Computed values

TaW2Mo5 (#139), Zr incorporated on the W sublattice (Zr_W), 1/8 substitution
functional: DFT (PBEsol)
density of states N(E) averaged over approximately E_F ± 0.4 eV: 0.484 states/eV per atom

Sc5Ga2Si (Fmmm)
functional: r2SCAN meta-GGA
lattice parameter a: 10.16 Å
lattice constant b: 10.16 Å
unit-cell edge length c: 12.55 Å

BaUSi2O8 (#63), In incorporated on the Si sublattice (In_Si), 1/4 substitution
functional: MACE-MPA-0 (machine-learned potential)
energy of substitution: 6.10 eV

MnFe6Co (#139), neutral Fe vacancy (V_Fe) (next to 2 Co, 4 Fe and 2 Mn), 32 atoms/cell
functional: r2SCAN meta-GGA
density of states N(E) averaged over approximately E_F ± 0.4 eV: 0.666 states/eV per atom
DOS spin polarization near E_F: -55.99 %
total spin magnetic moment of the cell: 83.35 μB
highest spin magnetic moment among all atomic sites: 3.604 μB